Simulation summary

crystal	symmetry	theory	formation enthalpy [eV per atom]
tetragonal MgCdS2	P-4m2, tetragonal	AM05	-0.97
YCuSnSe2S	Cc	PBEsol	-1.02